First-principles data

formula, symmetry, system, functional, remark, reciprocal of the direction-averaged inverse hole effective mass [mₑ]
AlScGa2O6, P1, +1.5% biaxial strain in the (100) plane, PBEsol, doubtful, 3.370